{"compound": "wurtzite ZnO", "space_group": "P63mc", "system": "interstitial Mg, charge +2, no free-carrier scattering, 1e20 defects/cm³, averaged over directions", "method": "r2SCAN + T-matrix and Boltzmann transport", "remark": "this method missed its lab check on dopants that give free carriers; the defect's scattering is probably a little low; rough, as an atom is too loosely held to be harmonic", "phonon thermal conductivity at 200 K [W/(m K)]": 35.7, "phonon thermal conductivity at 400 K [W/(m K)]": 20.8, "phonon thermal conductivity at 600 K [W/(m K)]": 14.4}
{"compound": "cubic boron phosphide", "system": "Cl_i, 1E20 defects/cc, defect charge +1, free-carrier scattering off", "method": "PBEsol (partly with r2SCAN force constants) + T-matrix and Boltzmann transport", "remark": "the same calculation in r2SCAN missed its lab check on dopants that give free carriers; from a small supercell, whose images affect the defect strongly", "phonon thermal conductivity at 200 K [W/(m K)]": 303, "phonon thermal conductivity at 400 K [W/(m K)]": 147, "phonon thermal conductivity at 600 K [W/(m K)]": 105}